Calculated properties

amorphous InGaZnO4, In atom (bonded to 4 O and 1 H; to 5 O without the defect; 2.04 Å from the defect) at an O vacancy holding one H (charge +1; as H on metal; the missing O was bonded to 1 In and 3 Zn; nearest metals Zn at 1.9 Å, Zn at 2.0 Å, In at 2.0 Å, Zn at 2.8 Å and Zn at 3.3 Å) by r2SCAN (remark: such values missed their lab check, which had only other elements; a learned potential made the glass; includes a lasting rearrangement of the glass) → C_Q (e²qQ/h) of ¹¹⁵In 218 MHz, electric-field-gradient (EFG) asymmetry η 0.31